single W adatom on Mo(110) with Al in a quarter of its top layer / r2SCAN+rVV10 (remark: the added element's arrangement is assumed) / distance to the nearest Mo atom (at the easiest hop's saddle): 2.27 Å / height above the clean surface's outermost atom (at the easiest hop's saddle): 1.68 Å / Bader charge (at the easiest hop's saddle): -0.68 e / magnitude of its Hirshfeld spin moment (at the easiest hop's saddle): 0.79 μB
one silver atom adsorbed on the bare (001) face of β-phase Mo2N / rev-vdW-DF2 / distance to the nearest Mo atom (at the easiest hop's saddle): 2.65 Å / height above the clean surface's outermost atom (at the easiest hop's saddle): 2.27 Å / Bader charge (at the easiest hop's saddle): -0.21 e / magnitude of its Hirshfeld spin moment (at the easiest hop's saddle): 0.00 μB